Simulation summary

Compound	System	Functional	Remark	Result
bare Ru(0001) surface	C atom (in C3NiO3; bonded to O and Ni, and to Ru of the surface; one of 2 alike) of the adsorbed product of the step Ni(CO)4 → Ni(CO)3* + CO*, coverage 0.99 per nm²	PBEsol ΔSCF on r2SCAN+rVV10 geometries	not checked against measurements; the product may have lower forms	binding-energy shift ΔEb of the C 1s photoemission peak after adding the work function of the surface without adsorbates, taking C attached to O and Ni in gas-phase Ni(CO)₄ as zero -3.13 eV
p(2×2) asymmetric-dimer reconstruction of clean Si(100)	C atom (in CH3; bonded to 3 H, and to Si of the surface; one of 2 alike) of reacted InMe3 (split into CH3In (on Si) and 2 × CH3 (on Si)), coverage 0.85 per nm²	PBEsol ΔSCF on r2SCAN+rVV10 geometries	not checked against measurements; other products may be lower	C 1s binding energy shift with respect to C bound to 3 H and one In in gaseous trimethylindium -0.49 eV